Computed values

formula & symmetry & system & functional & remark & result \\
\hline
SiC & F-43m & N on Si's site at the perfect screw dislocation, Burgers vector 1/2⟨110⟩, line along ⟨110⟩, core structure: glide set, reconstructed with a double period, one defect per 12.3 Å of line & dielectric-dependent r2SCAN hybrid on r2SCAN geometries & the same calculation in r2SCAN missed its lab check in Si; the core shifts or is rebuilt, so it depends on the defects' spacing & segregation energy to the dislocation for charge state +1, sign chosen so that positive means attraction 2.96 eV \\
Si & Fd-3m & Zn on Si's site at the 90° Shockley partial, Burgers vector 1/6⟨112⟩, line along ⟨110⟩, glide plane (111), core structure: glide set, with the double-period reconstruction, one defect per 15.4 Å of line & HSE06 on r2SCAN geometries & the same calculation in r2SCAN missed its lab check & binding energy to the dislocation (positive = attractive) at a Fermi level 0.09 eV above the VBM 1.22 eV; binding energy to the dislocation (positive = attractive) at a Fermi level 0.97 eV above the VBM 0.67 eV \\